hydroxylated (101) face of α-cristobalite SiO2 with 4.9 OH nm⁻² present as single silanols, band of the antisymmetric Si-O stretch of O bonded to two Si (one mode per cell) at the reacting site after the step O-H* + SiMe3(OMe) → O-SiMe2(OMe)* + CH4, supercell cross-section 1.6 nm²; r2SCAN+rVV10 (remark: such values missed their lab check in r2SCAN+rVV10; the product may have lower forms); wave number (harmonic) 1189 cm-1; harmonic vibrational frequency upon H-to-D isotopic substitution 1191 cm-1